A 2D sheet of monoclinic In3Ga3STe5 [Cm, No. 8] (1 layer) was studied in HSE06+D3(BJ), where its theoretical min. direct gap equals 1.871 eV and its hole effective mass mh* harmonically averaged over directions equals 0.440 m0.

The (10-11) surface plane of trigonal SrMg2As2 [P-3m1, No. 164] (10.1 Å film) was studied in hybrid DFT (HSE06), where its ionization energy equals 4.18 eV.

Within DFT (r2SCAN), orthorhombic YWC2 [Pnma, No. 62] is found to have an atomic volume of 13.0 Å³/atom.

The (1 0 0) surface plane of orthorhombic ordered Mg0.2Cd0.2Zn0.6Te [Imm2, No. 44] (8.8 Å film) was studied in DFT (r2SCAN), where its ionization energy equals 5.54 eV.

The (0001) surface plane of hexagonal Fe3Al (triiron aluminide) [P63/mmc, No. 194] (10.3 Å film) was studied in DFT (PBEsol), where its total magnetic moment per atom equals 1.67 μB/atom.

A neutral Ti-on-Hf antisite (site 2 of 2) in Hf3TiN4 [P4/mmm] (32-atom cell) was studied in DFT (r2SCAN), where its average outward breathing displacement of the defect's nearest neighbours equals -0.010 Å and its maximum atomic displacement in the host lattice equals 0.025 Å.

Within optB88-vdW, the (11-20) surface plane of trigonal MgInVCl6 [P312, No. 149] (6.3 Å film) is found to have an electron affinity χ of 5.26 eV.

A silicon substitutional on antimony in monoclinic Mg2RhNiSb2 [C2/c, No. 15] (1 in 8) was studied in hybrid DFT (HSE06), where its energy of substitution equals 0.26 eV.